Crystal	System	Functional	Remark	Smallest bond length d(Zr–O) [Å]	d_max(Zr–O) [Å]	Substrate–adsorbate bond distance d(Zr–O) [Å]
hydroxylated monoclinic ZrO2(-111), with 4.5 bridging OH per nm²	surface Zr atom (bonded to 7 O, and to O of the adsorbate; 1.7 Å below the adsorbate-free surface's top heavy atom) beside intact adsorbed Si(OEt)4, coverage 0.75 per nm²	r2SCAN+rVV10	a bond of the surface opens	2.01	2.38	2.56